Computed values

| compound | symmetry | system | functional | remark | result | expt. |
|---|---|---|---|---|---|---|
| MgNi4O8 | R-3m | - | r2SCAN+DMFT at 600 K, paramagnetic | - | largest instantaneous local moment along one axis by DMFT 1.87 μB; paramagnet's largest lasting local moment along one axis by DMFT 1.83 μB | - |
| phase III sodium sulfate | - | - | r2SCAN | - | bulk modulus 49 GPa | Na2SO4 (thenardite, Fddd): bulk modulus 43.4 GPa (single crystal, 298 K, adiabatic) |
| Ni2V4O9 | Cc | - | r2SCAN+U+rVV10 | - | energy of formation -2.15 eV/atom | - |
| AlGeTe3 | P-31m | - | G0W0 with spin-orbit coupling | - | calculated band gap 1.66 eV | - |
| Sb8Te3 | R-3m | - | rev-vdW-DF2 | - | net moment 0.00 μB/atom | - |
| Li2Si2O5 | Ccc2 | - | r2SCAN+rVV10 | - | energy of formation -2.86 eV/atom | formation enthalpy -602.5 kcal/mol (298 K, crystalline, from the elements) |
| (112) Fe8Co2Ga surface | C2/m | - | r2SCAN | - | work function 4.81 eV | - |
| ErCoB | Pnma | - | r2SCAN | 4f moments left out | net moment 0.00 μB/atom | - |
| Ca2Pd2Ge | Fdd2 | - | r2SCAN+DMFT at 600 K with a fixed double counting | - | magnetic ions' share of the states at the poorer edge of the gap by DMFT, taken as 0 if there is no gap or a wide band sets it 0.00 % | - |
| CuGe2P3 | Cc | - | r2SCAN | - | calculated band gap 0.18 eV | CuGe2P3 (phase not stated): band gap 0.9 eV (298 K) |
| La3SnSi | Cmmm | - | r2SCAN | - | volume 31.2 Å³/atom | - |
| Ag6CdF12 | R-3 | - | r2SCAN | - | energy to give off F2 3.33 eV per molecule; mass that the first step gives off as F2 3.8 % | - |
| Na2SiP2 | Ibam | - | r2SCAN+rVV10 | - | energy of formation -0.51 eV/atom | - |
| Mn2Si | P63/mmc | - | r2SCAN | - | net moment 2.01 μB/atom | - |
| ZnInPS | R3m | - | r2SCAN | - | bulk modulus 69 GPa | - |
| calcium arsenate | R-3m | - | r2SCAN+rVV10 | - | energy of formation -2.53 eV/atom | Ca3(AsO4)2 (R3c): formation enthalpy -3298.7 kJ/mol (single crystal, 298 K) |
| Na2CaI4 | Cmmm | - | HSE06 | - | calculated band gap 4.96 eV | - |
| Mg14AlSn | P-6m2 | - | r2SCAN | - | energy of formation -0.01 eV/atom | - |
| CuCrO2 | P63/mmc | - | r2SCAN | - | density 5.66 g/cm³; energy above competing phases -46 meV/atom; cohesive energy 5.03 eV/atom | - |
| AlSiS | R-3m | - | r2SCAN+rVV10 | - | bulk modulus 43 GPa | - |
| Ca2AlVO5 | Ima2 | - | r2SCAN | - | calculated band gap 0.63 eV | - |
| Mn3Fe5 | Cmmm | (111) surface | r2SCAN | - | surface energy 2.28 J/m2 | - |
| Ba2MnO4 | I4/mmm | - | r2SCAN | - | energy of formation -2.60 eV/atom | - |
| Mn2RuAl3 | Pmma | - | r2SCAN | - | density 5.97 g/cm³; energy above competing phases 31 meV/atom; cohesive energy 4.39 eV/atom; states at Fermi level 0.41 per eV per atom | - |